Computed values

With PET-OMAD-S (machine-learned potential), we obtain for InGaP$_2$ [No. 115] (SL with (m, n) = (2, 2)) a mean lattice thermal conductivity at 300 K of 31.96 W/(m K), a lattice thermal conductivity across the c axis at 300 K of 35.28 W/(m K), a lattice thermal conductivity along the c axis at 300 K of 25.31 W/(m K) and a mean lattice thermal conductivity at 300 K with a single isotope of each element of 32.79 W/(m K).

Calculations on w-BN (uniaxial strain ε = -1.5% along [11$\bar{2}$0]) with PET-OMat-S (machine-learned potential) yield a mean lattice thermal conductivity at 300 K of 670.8 W/(m K), a lattice thermal conductivity across the c axis at 300 K of 692.0 W/(m K), a lattice thermal conductivity along the c axis at 300 K of 628.4 W/(m K) and a mean lattice thermal conductivity at 300 K with a single isotope of each element of 1246 W/(m K). When unstrained BN (hexagonal, P63/mmc) is measured, the thermal conductivity is 400 W/(m K) (in the basal plane, 298 K, bulk, approximate) and the thermal conductivity is 3 W/(m K) (along c, approximate value). When unstrained BN (phase not stated) is measured, the thermal conductivity is 60 W/(m K) (ceramic, 298 to 373 K).

Calculations on ZnAlPSe [No. 160] with r2SCAN meta-GGA yield a mean lattice thermal conductivity at 300 K of 23.99 W/(m K), a lattice thermal conductivity across the c axis at 300 K of 26.23 W/(m K), a lattice thermal conductivity along the c axis at 300 K of 19.50 W/(m K) and a mean lattice thermal conductivity at 300 K with a single isotope of each element of 25.39 W/(m K).

With PET-OMat-S (machine-learned potential), we obtain for AgInSeTe [I212121] a mean lattice thermal conductivity at 300 K of 1.168 W/(m K) and a mean lattice thermal conductivity at 300 K with a single isotope of each element of 1.171 W/(m K).